compound  symmetry  system  method  remark  substitution energy E_sub [eV]
Au7Ag5  C2/m  Pd substituting for Ag (next to 5 Ag and 7 Au), 1 in 15  HSE06  doubtful  -0.30